Q: What does LDA+U give for Fe incorporated on the Al sublattice in monoclinic NbAlO4 (25% Fe substitution)?
A: The net magnetic moment of the simulation cell (spin only) is 5 μB and the largest atomic spin magnetic moment is 4.170 μB.

Task: estimate the r2SCAN result for As substituting for Se (next to 1 Ga and 3 V) in V3CoGaSe8 (R3m) (1 in 16).
Answer: net magnetic moment of the simulation cell (spin only) 9.004 μB and largest atomic spin magnetic moment 1.349 μB

Task: estimate the r2SCAN result for Sc substituting for Ba in tetragonal BaO2 (I4/mmm) (8.33% Sc).
Answer: net magnetic moment of the simulation cell (spin only) 1 μB and largest atomic spin magnetic moment 0.645 μB

Task: estimate the r2SCAN result for S incorporated on the O sublattice (site 1 of 2) in SnCoSc2O6 (R3) (1 in every 24 substituted).
Answer: net magnetic moment of the simulation cell (spin only) 12 μB and largest atomic spin magnetic moment 2.637 μB

Task: estimate the PBEsol+D3(BJ) result for a neutral missing Cs atom in AgRbCsSb (P21/m) (32-atom host supercell).
Answer: net magnetic moment of the simulation cell (spin only) 0.925 μB and largest atomic spin magnetic moment 0.049 μB

Q: What does PBEsol give for Re incorporated on the Sr sublattice in infinite-layer CuSrO2 (P4/mmm) (1 in every 8 substituted) (remark: doubtful)?
A: The net magnetic moment of the simulation cell (spin only) is 2.077 μB.

Q: What does r2SCAN give for a neutral missing I atom in ZrCs2Br5I (I4mm) (36-atom host supercell)?
A: The net magnetic moment of the simulation cell (spin only) is 1 μB and the largest atomic spin magnetic moment is 0.410 μB.

Q: What does PBEsol give for a neutral missing As atom (site 3 of 7) in Ga2In5As7 (R3m) (42-atom host supercell) (remark: doubtful: it relaxed to a cell whose proportions differ from the given one's by over 8%)?
A: The net magnetic moment of the simulation cell (spin only) is 0.555 μB and the largest atomic spin magnetic moment is 0.052 μB.

Task: estimate the r2SCAN+D4 result for a neutral interstitial Cu atom in RbSbO2 (C2/c) (32-atom host supercell).
Answer: net magnetic moment of the simulation cell (spin only) 1 μB and largest atomic spin magnetic moment 0.056 μB

Task: estimate the PBEsol result for P incorporated on the C sublattice (site 3 of 8) in Ti3Si5C8 (Pm) (1 in every 16 substituted) (remark: doubtful).
Answer: net magnetic moment of the simulation cell (spin only) 0.257 μB and largest atomic spin magnetic moment 0.029 μB

Q: What does SCAN+rVV10 give for Ga incorporated on the C sublattice (site 3 of 4) in AgC4NH3I (P-1) (1 in every 16 substituted)?
A: The net magnetic moment of the simulation cell (spin only) is 1 μB and the largest atomic spin magnetic moment is 0.324 μB.

Task: estimate the PBEsol result for Mg incorporated on the In sublattice (site 4 of 5) in GaIn5P2Sb4 (Pmm2) (1 in every 10 substituted) (remark: doubtful).
Answer: net magnetic moment of the simulation cell (spin only) 0.109 μB and largest atomic spin magnetic moment 0.023 μB

Q: What does LDA give for a neutral Cd vacancy (site 4 of 4) in MgCd2ZnO4 (Cm) (32-atom cell)?
A: The net magnetic moment of the simulation cell (spin only) is 2 μB and the largest atomic spin magnetic moment is 0.386 μB.

Q: What does r2SCAN give for Mn incorporated on the Al sublattice (next to 1 C and 3 N) in Al8C3N4 (R-3m) (1 in every 24 substituted) (remark: doubtful)?
A: The net magnetic moment of the simulation cell (spin only) is 3.859 μB.

Q: What does vdW-DF-C09 give for Au incorporated on the Ge sublattice (site 2 of 3) in CaGeO3 wollastonite (1 in every 6 substituted)?
A: The net magnetic moment of the simulation cell (spin only) is 1 μB and the largest atomic spin magnetic moment is 0.431 μB.

Q: What does mBJ give for Ga substituting for Ge in Ge2SiN4 (I41/amd) (1 in 8) (remark: doubtful)?
A: The net magnetic moment of the simulation cell (spin only) is 1 μB.

Q: What does LDA give for a neutral Li-on-Ti antisite defect in TiLi2O3 (C2/c) (36-atom host supercell)?
A: The net magnetic moment of the simulation cell (spin only) is 3 μB and the largest atomic spin magnetic moment is 0.361 μB.

Q: What does r2SCAN give for a neutral missing C atom (next to 3 Hf and 3 V) in VHf5C2N4 (P3m1) (48-atom host supercell) (remark: doubtful)?
A: The net magnetic moment of the simulation cell (spin only) is 0.012 μB and the largest atomic spin magnetic moment is 1.480 μB.

Q: What does r2SCAN give for a neutral missing F atom (site 2 of 8) in Zn3CaF8 (Cm) (36-atom host supercell)?
A: The net magnetic moment of the simulation cell (spin only) is 1 μB and the largest atomic spin magnetic moment is 0.096 μB.

Task: estimate the HSE06 result for Se substituting for N in Al6C3N2 (R-3m) (1 in 8) (remark: doubtful).
Answer: net magnetic moment of the simulation cell (spin only) 0.500 μB and largest atomic spin magnetic moment 0.016 μB

Q: What does r2SCAN give for Se substituting for Cl in CsYSnCl6 (P312) (5.56% Se)?
A: The net magnetic moment of the simulation cell (spin only) is 1 μB and the largest atomic spin magnetic moment is 0.257 μB.

Q: What does r2SCAN give for Pb incorporated on the Tl sublattice in TlKI2 (R-3m) (1 in every 7 substituted)?
A: The net magnetic moment of the simulation cell (spin only) is 1 μB and the largest atomic spin magnetic moment is 0.501 μB.

Task: estimate the r2SCAN+rVV10 result for P incorporated on the O sublattice in BaB2GeO6 (R-3) (1 in every 24 substituted).
Answer: net magnetic moment of the simulation cell (spin only) 1 μB and largest atomic spin magnetic moment 0.306 μB

Q: What does vdW-DF2 give for a neutral P vacancy (site 2 of 2) in InAl5P2As4 (P3m1) (48-atom cell) (remark: doubtful: the moment doesn't fit the electron count, so bands are partly filled on this k-mesh)?
A: The net magnetic moment of the simulation cell (spin only) is 0.778 μB and the largest atomic spin magnetic moment is 0.161 μB.

Task: estimate the r2SCAN result for Fe incorporated on the Mn sublattice in L21 InPd2Mn (1 in every 8 substituted).
Answer: net magnetic moment of the simulation cell (spin only) 34.31 μB and largest atomic spin magnetic moment 4.299 μB

Q: What does r2SCAN give for Ti substituting for Sc in a sheet of ScPS4 (1 in 6)?
A: The net magnetic moment of the simulation cell (spin only) is 1 μB and the largest atomic spin magnetic moment is 0.823 μB.

Task: estimate the BEEF-vdW result for a neutral missing Ti atom in SnTiZrS6 (P3m1) (36-atom host supercell) (remark: doubtful: the moment doesn't fit the electron count, so bands are partly filled on this k-mesh).
Answer: net magnetic moment of the simulation cell (spin only) 0.667 μB and largest atomic spin magnetic moment 0.092 μB

Task: estimate the mBJ result for Mn substituting for Ti in cubic SrTiO3 (Pm-3m) (1 in 8).
Answer: net magnetic moment of the simulation cell (spin only) 3 μB and largest atomic spin magnetic moment 2.509 μB

Task: estimate the r2SCAN result for Al incorporated on the Pt sublattice in PtCoSr3O6 (R-3c) (1 in every 4 substituted).
Answer: net magnetic moment of the simulation cell (spin only) 13 μB and largest atomic spin magnetic moment 2.721 μB

Task: estimate the PBEsol+D3(BJ) result for a neutral missing Cl atom in InSbCl6 (P312) (24-atom host supercell).
Answer: net magnetic moment of the simulation cell (spin only) 0.999 μB and largest atomic spin magnetic moment 0.287 μB

Task: estimate the r2SCAN+rVV10 result for C incorporated on the O sublattice (site 1 of 2) in orthorhombic GaLaO3 (Pnma) (1 in every 24 substituted).
Answer: net magnetic moment of the simulation cell (spin only) 2 μB and largest atomic spin magnetic moment 1.078 μB

Task: estimate the optPBE-vdW result for vanadium incorporated on the Cd sublattice in In2CdO4 (I41/amd) (1 in every 4 substituted) (remark: doubtful: the moment doesn't fit the electron count, so bands are partly filled on this k-mesh).
Answer: net magnetic moment of the simulation cell (spin only) 2.11 μB and largest atomic spin magnetic moment 1.824 μB